Within r²SCAN, a random alloy of Sc5Si0.75Sn2.25 (P63/mcm) is found to have a mean atomic volume of 22.5 Å³ per atom.
Within r²SCAN, a random substitutional alloy of Cu₂Cd₀.₇₅Zn₀.₂₅GeSe₄ (I4̄2m) is found to have an average Cd–Se bond length of 2.66 Å and an average Zn–Se bond length of 2.49 Å.
Within r²SCAN, an orthorhombic BaPbSi₂O₆(130) slab (Cmcm) (terminated by 2 O (out of Si₂O₂) over O, 2 Si (out of Si₂O₂) and Pb) is found to have an outward shift δz of outer O atoms with respect to mid-slab of -0.66 Å.
a rhombohedral In₃GaO₆(101̄1) slab (R3̄) (terminated by half a layer of Ga over O, from the bulk band edges) was studied in HSE, where its ionization potential (IP) equals 7.76 eV.
a trigonal LaScTeO₆(101̄2) slab (P3̄1c) (terminated by O over 2 O, from the bulk band edges) was studied in HSE, where its ionization potential (IP) equals 8.13 eV.
Within HSE, a complex of a Mo vacancy and a H interstitial in 2H-moly disulfide (remark: another spin is within 0.1 eV) is found to have a total magnetization for charge state q = -1 of 0 μB and a total magnetization for charge state q = -2 of 1 μB.
Within r2SCAN with HSE06 band edges, Cd on Cs's site in CsCdP3O9 (Pnma) (in the growth that favours it most) is found to have a formation energy (EF = Eg/2) of 1.37 eV.
The (10-1) surface of Y2SiO5 (P21/c) (ending in O over 2 O, from the bulk band edges) was studied in HSE, where its ionization potential (IP) equals 7.57 eV.
an orthorhombic IrIn₂(001) slab (Fddd) (terminated by half a layer of In over In) was studied in r²SCAN, where its outward shift δz of outer In atoms with respect to mid-slab equals -0.12 Å.
Interstitial Li in orthorhombic Li₂(OH)I (Pnma) (in the growth that favours it most) was studied in r2SCAN with HSE06 band edges (remark: further charges may be stable), where its defect formation energy of the +1 charge state for EF at the valence band edge equals -1.88 eV and its defect formation energy of the -1 charge state for EF at the valence band edge equals 8.68 eV.
Y2GeI2 (R-3m) was studied in r2SCAN+rVV10, where its calculated band-gap energy equals 0.38 eV.
a monoclinic Co₃Ni₈(113) slab (C2/m) (terminated by Co₃Ni₈ over Co₃Ni₈) was studied in r²SCAN, where its on-site magnetic moment μ of the outermost Ni atoms equals 0.84 μB and its on-site magnetic moment μ of the outermost Co atoms equals 2.04 μB.
A Mg-on-Ga antisite defect in tetragonal MgGa₂SiAs₄ (I4̄2m) (in the growth that favours it most) was studied in r2SCAN with HSE06 band edges, where its defect formation energy of the 0 charge state for EF at the valence band edge equals 0.99 eV and its defect formation energy of the -1 charge state for EF at the valence band edge equals 1.02 eV.
Within r²SCAN, a monoclinic BaSc₄Si₅O₁₇(001) slab (P2₁/m) (terminated by 2 O over Ba (out of BaO₂), 2 O, 2 Si, Sc₂O₂, 2 O, 2 O (out of BaO₂) and Si) is found to have a position of filled surface states above the valence band edge of 0.93 eV and a tensile surface stress τ averaged over in-plane directions of 1.6 N/m.
Within r2SCAN+rVV10 with HSE06 band edges, a Hg vacancy in rhombohedral HgGa₄Sb₄Te (R3m) is found to have a (−1/0) defect level above the top of the valence band of 0.02 eV, a (−1/0) defect level below the bottom of the conduction band of 0.55 eV, a (−2/−1) defect level above the top of the valence band of 0.08 eV and a (−2/−1) defect level below the bottom of the conduction band of 0.49 eV.
Within r2SCAN+rVV10, a triclinic Y₅GaS₉(001) slab (P1̄) (terminated by S over S and Y, from the bulk band edges) is found to have an ionization potential (IP) of 6.00 eV.
The (11-1) surface of MgB2S4O16 (C2/c) (ending in O over O, O, S and MgO) was studied in r²SCAN, where its position of filled surface states above the valence band edge equals 1.34 eV, its unoccupied surface-state position below the conduction band edge equals 1.29 eV and its tensile surface stress τ averaged over in-plane directions equals 0.1 N/m.
Within r²SCAN, EuSn (Cmcm) is found to have a total magnetic moment per atom of 3.58 μB per atom.
Within r²SCAN, a complex of Ti-site Al and an O vacancy in anatase titanium(IV) oxide (I4₁/amd) is found to have a lowest total energy found for defects 3.87 Å apart minus that of the nearest pair in the +1 charge state of 0.26 eV, a lowest total energy found for defects 4.24 Å apart minus that of the nearest pair in the +1 charge state of 0.34 eV and a lowest total energy found for defects 4.27 Å apart minus that of the nearest pair in the +1 charge state of 0.36 eV.
an orthorhombic Ba₆Mg₇F₂₆(123) slab (Immm) (terminated by half a layer of F over F, 2 F, F, half a layer of F and MgF₅, from the bulk band edges) was studied in r²SCAN, where its CBM depth below vacuum equals 0.53 eV.
Within r²SCAN, a monoclinic Zn₂GeAs₃(131̄) slab (Cc) (terminated by 3 As over Zn₂Ge and, on the other side, terminated by Zn₂Ge over 3 As) is found to have a surface energy averaged over both terminations of 0.49 J/m^2 and a tensile surface stress averaged over both faces and all in-plane directions of -0.5 N/m.
Within r2SCAN with HSE06 band edges, Cu-site Mg in chalcopyrite copper aluminium disulphide is found to have a (−1/+1) defect level above the top of the valence band of 2.60 eV and a (−1/+1) defect level below the bottom of the conduction band of 0.56 eV.
Within r²SCAN, a neutral O vacancy in breyite (CaSiO3) (P-1) (site 2i at 0.25 0.9 0.61, O-rich) is found to have an unrelaxed formation energy E_f of 6.47 eV and a net magnetic moment change Δμ of 0.0 μB.
Within r²SCAN, a tetragonal CaPd₂Ge₂(103) slab (I4/mmm) (terminated by Pd over Ge) is found to have an electron work function of 3.99 eV.